Calculated properties

amorphous InGaZnO4 of low density (5.53 g/cm³), O atom (neighbours In at 2.07 Å (which has 4 O), Zn at 2.21 Å (5 O), In at 2.27 Å (5 O), In at 2.30 Å (4 O); 2.76 Å from the defect) at an O vacancy (charge +1; the missing O was bonded to 1 In, 1 Ga and 1 Zn; nearest metals In at 2.3 Å, Zn at 2.3 Å, Ga at 2.6 Å, Zn at 3.2 Å and Zn at 3.4 Å) | LAK on r²SCAN geometries (remark: not checked against measurements; a learned potential made the glass; it may ionize in a larger cell) | ¹⁷O isotropic hyperfine coupling constant -98.0 MHz | smallest-magnitude principal value of the ¹⁷O hyperfine tensor -85.0 MHz | intermediate-magnitude principal value of the ¹⁷O hyperfine tensor -86.0 MHz | principal value of A(¹⁷O) with the largest magnitude -123 MHz